DFT results

Crystal & Symmetry & Functional & Reflectivity for light of wavelength 450 nm [%] & Reflectivity for light of wavelength 550 nm [%] & Reflectivity for light of wavelength 633 nm [%] & Reflectivity for light of wavelength 650 nm [%] \\
\hline
YNiC$_2$ & Amm2 & r²SCAN & 32 & 37 & 44 & 44 \\